Calculated properties

crystal, symmetry, case, method, remark, result, measured
K2FeGeTe4, I-42m, "neutral Fe vacancy, 32-atom cell", PBEsol, "doubtful: the moment doesn't fit the electron count, so bands are partly filled on this k-mesh", total spin moment per cell 13.41 Bohr magnetons; max. atomic spin moment ms 3.407 Bohr magnetons, -
Ca₄FeO₅ (001), I4/m, thickness t = 9.4 Å, r2SCAN, "doubtful: the run may have ended in a false, metastable or unconverged electronic or spin state", E_vac − EF 1.8 eV, -
wurtzite-kesterite CZSiS, -, "Bi incorporated on the Si sublattice (Bi_Si), 1/4 substitution", optB86b-vdW, "doubtful: the moment doesn't fit the electron count, so bands are partly filled on this k-mesh", theoretical width of the largest electronic gap close to EF 1.526 eV; theoretical gap between the highest occupied and lowest unoccupied levels 0.000 eV, "undoped Cu2ZnSiS4 (α, orthorhombic): band gap = 3.04 eV"
Co₆Pd, R3̄m, "Ir incorporated on the Co sublattice (Ir_Co) (site 1 of 3), 16.7% Ir-doped", optB86b-vdW, -, N(E) within ~0.4 eV of EF 1.251 states/eV per atom; spin polarisation near the Fermi level -44.55 %; total spin moment per cell 8.772 Bohr magnetons; max. atomic spin moment ms 1.737 Bohr magnetons, -